First-principles data

Formula  Space group  System  Theory  Result
VPd  Pmma  -  PET-OMAD-S (machine-learned potential)  formation enthalpy -0.21 eV/atom
trigonal AlGa3PAs3  P3m1, trigonal  biaxial ε∥ = +1%, (0001) plane  AM05  volume 22.5 Å³/atom
tetragonal Co2YMg2  I4/mmm, tetragonal  -  r2SCAN+SOC  DOS near EF (about ±0.2 eV) 0.837 states/eV per atom; maximum site-projected spin moment 1.632 μ_B; largest single-atom μ_orb (magnitude) 0.102 μ_B
monoclinic SnCu2MgSe3Te  Cm, monoclinic  -  DFT (r2SCAN)  average distance from the Sn site to its 4 nearest neighbors 2.635 Å